DFT results

tetragonal Rh3Sn4 (I41/a) by r²SCAN, from the Fermi surface -> ⟨ωp⟩ 2.86 eV
rhombohedral NaLi5Sn2 (R-3m) by DFT (r2SCAN) -> formation energy per atom -0.37 eV/atom
hexagonal LiGaAl (P-6m2) by DFT (PBEsol) -> formation energy per atom -0.14 eV/atom
Sr2C7P (P-1), wavelength: 633, thickness: 10 by r²SCAN+rVV10 -> smallest principal value of ħω_p 0.45 eV, middle principal plasma frequency normalised by the highest 0.96, spectral width of the transparent region above the lowest plasmon frequency 0.00 eV, reflectance at 633 nm 10 %, LSPR quality factor −ε′/ε″ (λ = 633 nm) 0.00, lightness index L* 43
NiAs-type TiSe (P63/mmc) by DFT (r2SCAN) -> volumetric mass density 5.83 g/cm^3, E_compound − E_competing phases 34 meV per atom, cohesive energy (E_coh) 4.85 eV/atom, N(EF) 0.56 per eV per atom
Na2TiF6 (P321) by at 0 K, r²SCAN -> maximum rij^S 0.27 pm/V, maximum clamped electro-optic figure of merit n³r 0.8 pm/V, maximum clamped n³r/ε (ε along the applied field) 0.14 pm/V
monoclinic GeNb2Te4 (P21/c), orbitals: Ge Nb Te by r²SCAN+rVV10 -> E_exf per unit area 19.4 meV/Å², Ge s-projected share of the highest occupied states of the isolated monolayer 0.0 %, Ge p-orbital character of the VBM in the freestanding monolayer 0.0 %, Nb s-projected share of the highest occupied states of the isolated monolayer 0.0 %, proportion of niobium d states at the valence-band edge of an isolated monolayer 75 %, Te s-projected share of the highest occupied states of the isolated monolayer 1 %
orthorhombic Re2BeB (Amm2) by DFT (r2SCAN) -> formation energy per atom -0.20 eV/atom
BiPS4 (P-1) by r²SCAN+D4 -> formation energy per atom -0.38 eV/atom
tetragonal Li4PdHg2Cd (I4/mmm) by DFT (r2SCAN) -> volumetric mass density 8.25 g/cm^3, E_compound − E_competing phases 31 meV per atom, cohesive energy (E_coh) 1.90 eV/atom, N(EF) 0.29 per eV per atom
Rb4PbBr6 (R-3c) by r²SCAN+rVV10 -> magnetic moment 0.00 Bohr magnetons per atom
trigonal Sn2(BF4)Cl3 (P31m) by r²SCAN+rVV10 -> frequency of the highest optical mode at q = 0 neglecting LO–TO splitting 1138 cm-1, position of the strongest Raman peak between 120 and 400 cm⁻¹ 239 cm-1, Raman scattering efficiency of the strongest peak in the 120–400 cm⁻¹ range 282.6 10⁻⁹ per cm and steradian, Raman efficiency summed over all non-longitudinal modes between 120 and 400 cm⁻¹ 485.0 10⁻⁹ per cm and steradian, Raman area ratio A_peak/A_total (strongest peak within 120–400 cm⁻¹ over full spectrum) 38 %